DFT results

## clean Cu(111) vs. methylated amorphous SiO<sub>2</sub> as a proxy for SiOCH, with Si-CH<sub>3</sub> and OH densities of 2.8 and 1.4 nm⁻², initial uptake of TiI4 with no inhibitor, precursor at 10 Pa
transition-state theory on rev-vdW-DF2//r2SCAN+rVV10 (no better than guessing on published processes) results
remark: this method missed its lab check on sticking probabilities; first steps on ideal surfaces, not a film's selectivity; one patch of a glass that a learned potential made; the limits are for a further step that takes 1 s or no time; the slab may have a lower form; this approach missed its lab check on selectivity; uptake on Cu(111) may be too high
lower bound on log10(r<sub>uptake</sub> on Cu(111) / r<sub>uptake</sub> on SiOCH) at 550 °C: 1.3
upper limit of log10(R_Cu(111)/R_SiOCH) for uptake at 550 °C: 4.4